Simulation summary

formula	case	theory	remark	oxygen-17 quadrupolar coupling C_Q [MHz]
amorphous ternary oxide containing indium and gallium in a mole ratio of 1 to 1	O atom (bonded to 3 In and 1 Ga; to 3 In without the defect; 2.85 Å from the defect) at interstitial H (charge +1; as a hydroxyl; nearest metals Ga at 2.5 Å, In at 2.6 Å, Ga at 2.6 Å, Ga at 2.7 Å and In at 2.8 Å)	LAK on r2SCAN geometries	such values missed their lab check; a learned potential made the glass; includes a lasting rearrangement of the glass	1.81
amorphous Ga-Zn oxide (Ga:Zn = 5:1)	O atom (bonded to 2 Ga and 2 Zn at 1.84 to 2.11 Å), defect-free, quenched sample 8	LAK on r2SCAN geometries	such values missed their lab check; a learned potential made the glass	2.37